First-principles data

* Pt(CO)(ads) → Pt(ads) + CO(ads) on PtSi(011) (b < a < c), Si termination, Si precoverage 15.8 nm⁻², 1.58 nm² cell: optB88-vdW//rev-vdW-DF2 (remark: the same calculation in rev-vdW-DF2 missed its lab check on clean surfaces' barriers; the surface itself rearranges; the search may have missed a lower arrangement of the layer) activation barrier from the adsorbed reactant 1.45 eV, reverse activation barrier from the separately adsorbed products 0.95 eV
* the reaction Mo(CH2CHCH2)4* → Mo(CH2CHCH2)3* + CH2CHCH2* on Mo(110) precovered with 11.4 O per nm², 1.75 nm² cell: rev-vdW-DF2 (remark: this method missed its lab check on clean surfaces' barriers; the layer has a lower arrangement that the search missed; it binds differently on the clean surface) energy of the transition state less that on the clean surface, both relative to the gas 2.37 eV
* gas-phase reaction Hf(CH3O)3Cp + SiH(OSiH3)3 → HfH(CH3O)3 + Si(OSiH3)3(cyclo[CHCHCHCHCH]), second reactant: a molecular model of a hydride; surface modeled: silica: transition-state theory with Eckart tunneling on ωB97M-V//ωB97X-D3(BJ) (remark: not checked against measurements; another of the model's groups binds in the highest saddle, which may lie too low) log10 of the reaction probability per collision (100 °C, high-pressure limit) -22.1, log10 of the reaction probability per collision (200 °C, high-pressure limit) -19.1, log10 of the reaction probability per collision (300 °C, high-pressure limit) -17.1, log10 of the reaction probability per collision (400 °C, high-pressure limit) -15.6
* CoSi2 [Fm-3m], P trapped at a vacancy of Si: r2SCAN+rVV10 on rescaled r2SCAN geometries (remark: not checked against measurements) log10 of the vacancies per host atom needed to trap half of the P (100 °C) -48.1, log10 of the vacancies per host atom needed to trap half of the P (400 °C) -26.5, log10 of the vacancies per host atom needed to trap half of the P (800 °C) -16.5
* reaction Cu(hfac)(cod)* + H* → Cu(cod)* + Hhfac* on Al/Cu-terminated θ-CuAl2(101), Hhfac: hexafluoroacetylacetone (enol), cod: 1,5-cyclooctadiene, hfac: hexafluoroacetylacetonate: optB88-vdW//rev-vdW-DF2 (remark: the same calculation in rev-vdW-DF2 missed its lab check; the saddle is only one stage's, and another may be higher; a lower path, on which other bonds change too, may exist; a much lower path may exist; DFT didn't follow the whole path) activation barrier from the separately adsorbed reactants 2.40 eV
* baddeleyite-type HfO2, C substitutional on O neighboring an O vacancy (C_O–V_O), on the O site with 4 Hf neighbours at a mean 2.20 Å and the O site with 3 Hf neighbours at a mean 2.08 Å, net spin 1 μB at charge +3 and 0 μB at charge +2, in a metastable form at charge +3: DD-r2SCAN (remark: it has rearranged away from the named sites; one charge is never the lowest (negative U); the host also self-traps holes; such values missed their lab check) emission width at 0 K (hole capture at charge +2) 0.48 eV
* Rh(hfac)(CO)2 adsorbed on Rh(111) precovered with 4.5 C2H5 per nm², 1.57 nm² cell, hfac: hexafluoroacetylacetonate: r2SCAN+rVV10//rev-vdW-DF2 (remark: the same calculation in rev-vdW-DF2 missed its lab check on clean surfaces; the slab's lower magnetic state isn't used) adsorption energy (negative if bound) -2.95 eV, change in adsorption energy from the clean surface (positive if weaker) 1.31 eV
* O interstitial near the amorphous HfO2/amorphous In2O3 interface, 5.0 Å into the amorphous In2O3 from interface 2, bonded to 2 In + 1 O at charge +2, bonded to 3 In at charge -2: HISS (remark: one site in one model; includes a wider rearrangement of the stack; the defect moves or rebonds away from this site; not converged with the cell's size; its depth differs with its charge; the same calculation in HSE06 missed its lab check) transition level above valence band of amorphous In2O3 (+2/0) 1.75 eV
* Ni2Al3 [P-3m1, No. 164], Cu impurity, rich limits set by the pure elements or spontaneous vacancies, ignoring other compounds: RPBE on r2SCAN geometries (remark: the same calculation in r2SCAN missed its lab check; this route is in doubt) equilibrium activation energy of diffusion by Al vacancies, from its most stable site (Ni-rich) 2.67 eV, equilibrium activation energy of diffusion by Al vacancies, from its most stable site (Al-rich) 5.56 eV
* substrate-free Hf0.5Zr0.5O2 film with a thickness of 4 cation layers, cut parallel to the (101) plane of the polar Pca21 crystal, polar axis c, Hf and Zr in alternate planes, with 1 × (F⁻ added on the positive face and O replaced by F on the negative face) per 37 Å² cell: PBEsol on r2SCAN+rVV10 geometries (remark: not checked against measurements; the bare film is only metastable) energy change from the bare film (per pair of charges put on the faces, taking up HF and giving off H2O, negative if favorable) -3.390 eV
* CHC* on Si-terminated NbSi2(10-12) precovered with 11.7 Si*/nm², 1.53 nm² cell: rev-vdW-DF2 (remark: this method missed its lab check on clean surfaces; the surface itself rearranges; the layer has a lower arrangement that the search missed) formation energy (against CH4(g) and H2(g)) 3.01 eV, change in adsorption energy from the clean surface (positive if weaker) 0.90 eV
* TiSi2 [Fddd, No. 70], freestanding 0.62-nm-thick (010)-oriented thin film, with a the shortest axis and c the longest, 9 atomic layers, both faces Si-terminated and cut 0.72 Å above the next Ti layer, with 4.9 H atoms/nm² adsorbed in an ordered layer on the top face: RPBE on rescaled r2SCAN geometries density of states at the Fermi level (per atom of the conductor) 0.402 states/(eV atom)